DFT results

Formula	Space group	Method	Result	lab value
BaSbS3	P21/c	r²SCAN	V/N 30.7 Å3/atom	-
spinel CdIn2Se4	Fd-3m	HSE06	calculated smallest direct gap 1.20 eV	CdIn2Se4 (β): smallest direct gap 1.49 eV (300 K, absorption)